According to r2SCAN+rVV10, an F atom (bonded to 3 Cu of the surface) of reacted ClF (split into F (on Cu) and Cl (on Cu)) on pristine copper (111) substrate (coverage = 1.14/nm2) (remark: other products may be lower) has a shortest F(adsorbate)–Cu(surface) bond length of 2.04 Å, a distance from F to the farthest surface Cu atom bonded to it of 2.09 Å and a vertical offset Δz from the highest non-H atom of the pre-adsorption surface of 1.4 Å.